| crystal | system | method | remark | net number of Rh atoms deposited per unit area per cycle at 100 °C [atoms/nm²] | net number of Rh atoms deposited per unit area per cycle at 200 °C [atoms/nm²] | net number of Rh atoms deposited per unit area per cycle at 300 °C [atoms/nm²] | net number of Rh atoms deposited per unit area per cycle at 400 °C [atoms/nm²] |
|---|---|---|---|---|---|---|---|
| thermal ALD of Rh on Rh(111) from Rh(cod)Cp, then CH3CH2OH | doses: 10 Pa for 2 s then 100 Pa for 10 s, with 5 s purges, cod: 1,5-cyclooctadiene | a mean-field microkinetic model on r²SCAN+rVV10//rev-vdW-DF2 (worse than guessing on published processes) | this model missed its lab check; the model has no sink for the precursor's carbon, so any that stays limits growth; the slab's lower magnetic state isn't used; no growth of Rh, with solid C favoured; that may be false, as this functional puts deposition too far uphill | 0.00 | 0.00 | 0.00 | 0.00 |